Calculated properties

crystal; symmetry; theory; result
rhombohedral V3MnSe6; R3, No. 146; r2SCAN; magnetic moment at the Mn site 3.98 μ_B
orthorhombic Rb2PO3F; Pnma, No. 62; r2SCAN; "conduction-band effective mass along a 0.45 m0; me* along b 0.51 m0; electron mass parallel to the c-axis 0.52 m0"
Ni2Pd5Cu; I4/mmm; r2SCAN; "NN Ni–Pd separation 2.62 angstrom; NN Pd–Cu separation 2.62 angstrom; minimum Pd–Pd interatomic distance 2.62 angstrom"
tetragonal RuFeSrGe2; I-4m2, No. 119; r2SCAN; "ε″ (interband, 0.5 eV) 13; ε″ (interband, 0.75 eV) 18; ε″ (interband, 1 eV) 21; ε″ (interband, 1.25 eV) 22; ε″ (interband, 1.5 eV) 22; ε″ (interband, 2 eV) 16"
orthorhombic Ga6Fe6Tm; Immm, No. 71; r2SCAN; "average Tm Bader charge 1.55 e; average Fe Bader charge -0.09 e; average Ga Bader charge -0.16 e"
hexagonal ZnCuRhMg3Y3; P-6, No. 174; r2SCAN; ΔEf -0.40 eV/atom
rhombohedral AgNi8Y3; R3m, No. 160; r2SCAN; "fractional change in magnetic moment per fractional change in volume 4.86; bulk modulus 134 GPa"
trigonal GaSiS3; P-31m, No. 162; r2SCAN+rVV10; "NN Si–S separation 2.13 angstrom; NN Ga–S separation 2.51 angstrom"
cubic PtFr2H6; Fm-3m, No. 225; r2SCAN; "distance to the convex hull 0.0 meV per atom; density ρ 5.60 g/cm3; E_form (SOC) -0.444 eV/atom"
monoclinic Cm5Ru2O12; C2/m, No. 12; r2SCAN; "distance to the convex hull 0.0 meV per atom; crystal binding energy relative to isolated atoms 6.25 eV/atom; density ρ 10.09 g/cm3; total magnetization 0.00 μB per formula unit; E_form (SOC) -2.784 eV/atom"
monoclinic MoCaF6; C2/m, No. 12; r2SCAN+U; ΔEf -3.31 eV/atom
CoCrS3; P21/m; r2SCAN; "magnetic moment at the Co site 0.15 μ_B; magnetic moment at the Cr site 2.69 μ_B"